First-principles data

We ran PBEsol on a vanadium-on-titanium substitution (site 1 of 3) in trigonal Ti3Ta3Al2C4 (P3m1) (16.7% V-doped) and found that its DOS near EF (about ±0.4 eV) is 0.372 states/eV per atom.
We ran SCAN on hexagonal TiMoN2 (P-6) (remark: doubtful) and found that its DOS near EF (about ±0.4 eV) is 0.205 states/eV per atom.